Ti4InGeC2 (P-6m2), (11-20) surface, 4.6 Å film; GGA-PBEsol; workfunction 3.64 eV